Calculated properties

- Si(110) with all other surface sites terminated by H, reaction SiH2Br2(g) → SiH2Br* + Br* (dissociative adsorption) at two bonded surface atoms (bare Si and bare Si), simulation cell of area 1.25 nm²: transition-state theory on HSE06-D3(BJ)//r2SCAN+rVV10 with a CCSD(T) cluster correction (remark: r2SCAN+rVV10 missed its lab check on barriers) log10 of the pseudo-first-order rate constant (s⁻¹) for reaction of a free site with the gas at 1 Torr and 400 °C 3.5, log10 of the pseudo-first-order rate constant (s⁻¹) for reaction of a free site with the gas at 1 Torr and 600 °C 2.9, log10 of the pseudo-first-order rate constant (s⁻¹) for reaction of a free site with the gas at 1 Torr and 800 °C 2.5, log10 of the pseudo-first-order rate constant (s⁻¹) for reaction of a free site with the gas at 1 Torr and 1000 °C 2.3, log10 k for the surface reaction of the adsorbed reactant (k in s⁻¹, 400 °C) 11.8, log10 k for the surface reaction of the adsorbed reactant (k in s⁻¹, 600 °C) 11.9
- a-SiO₂ slab carrying 1.4 free OH per nm² of surface, etch step (*O)SiF3 + HF(g) → *OH + SiF4(g) (HF breaking the last Si-O back bond; once the site has reacted with 2 HF), Si site with initial Si-F bond lengths of 1.56, 1.57 and 1.58 Å and Si-O of 1.59 Å, cleavage of the 1.59 Å bond, 1.45 nm² surface cell: transition-state theory on HSE06-D3(BJ)//r2SCAN+rVV10 with a ωB97M-V cluster correction (remark: r2SCAN+rVV10 missed its lab check on barriers; one patch of a glass that a learned potential made; one site of one small amorphous model; the surface is metastable, as it has a lower form) log₁₀[r(1 Torr, 25 °C)/s⁻¹] for reaction from the gas phase (r per free site) -9.7, log₁₀[r(1 Torr, 250 °C)/s⁻¹] for reaction from the gas phase (r per free site) -4.5, log₁₀[r(1 Torr, 600 °C)/s⁻¹] for reaction from the gas phase (r per free site) -1.6, log₁₀ of the surface reaction rate constant k (s⁻¹) from the adsorbed state at 25 °C -7.0, log₁₀ of the surface reaction rate constant k (s⁻¹) from the adsorbed state at 250 °C 1.6, log₁₀ of the surface reaction rate constant k (s⁻¹) from the adsorbed state at 600 °C 6.2